Computed values

CaScAu4, (110)-oriented film, ca. 10 Å thick | HISS | computed VBM–CBM gap 0.00 eV
Ti4CuAl3 (P3m1), In substituting for Al (next to 9 Al and 3 Cu), 1 in 12 | GGA-PBEsol | density of states N(E) averaged over approximately E_F ± 0.4 eV 0.885 states/eV per atom
YRhNiB2C (I-4m2) | HSE | density of states N(E) averaged over approximately E_F ± 0.2 eV 0.168 states/eV per atom
Ti3RhZn2 (P4mm), neutral C interstitial, 24-atom cell, from the pure elements | BEEF-vdW | formation enthalpy -0.04 eV
CaZnGa3(100) surface (I-4m2, #119), 6.2-Å-thick slab | HSE (remark: doubtful) | density of states N(E) averaged over approximately E_F ± 0.2 eV 0.406 states/eV per atom
Ni3CuAl2(100) surface (Cmmm, #65), 6.9-Å-thick slab | HSE (remark: doubtful: the k-mesh, or the interpolation on it, may be too coarse) | work function φ 4.41 eV
Y2RuFeSi2 (P-4m2, #115), germanium atom occupying a silicon lattice site (Ge_Si), 1 out of 8 | TM (remark: doubtful: it includes the strain energy of another functional's geometry) | substitutional energy 0.34 eV
ordered In0.5Al0.5P0.25Sb0.75 (Pm, #6), silicon atom occupying an antimony lattice site (Si_Sb) (site 1 of 3), 1 out of 12 | optB86b-vdW (remark: doubtful: it includes the strain energy of another functional's geometry) | substitutional energy 0.53 eV
Hf2Ni12P7 (P-6, #174), zirconium atom occupying a hafnium lattice site (Zr_Hf) (18-fold site), 1 out of 4 | PBEsol+DMFT | largest lasting magnetic moment of any d shell in the paramagnetic regime 0.057 Bohr magnetons | max. d-shell μ_inst 1.001 Bohr magnetons
zirconium(II) iodide (ZrI2), sulfur atom occupying an iodine lattice site (S_I) (site 1 of 2) in a sheet, 1 out of 24 | HISS (remark: doubtful) | ionization energy 4.46 eV
MoCo3Si5 (P3m1, #156) | MACE-MPA-0 (machine-learned potential) | bulk modulus B 183 GPa
BaIrAs2 (Cmcm, #63) | GGA-PBEsol | cell volume per atom 22.2 A^3/atom